Simulation summary

Ba3 In2 (C2/c) by DFT-r2SCAN => CIE 1976 lightness 73, a* (CIELAB colour) 0.00, CIELAB b* 6, colour coordinate C* (CIELAB) 6
Cu3 La1 O12 Ti4 (Im-3) by r2SCAN+U => CIE 1976 lightness 53, a* (CIELAB colour) -1, CIELAB b* -6, colour coordinate C* (CIELAB) 6